{"formula": "La3RuGa3Ge2", "sg": "P-62m", "xc": "r²SCAN", "mean Bader basin volume V_Bader of La [Å^3]": 22.5, "mean Bader basin volume V_Bader of Ru [Å^3]": 22.2, "mean Bader basin volume V_Bader of Ga [Å^3]": 19.3, "mean Bader basin volume V_Bader of Ge [Å^3]": 27.2}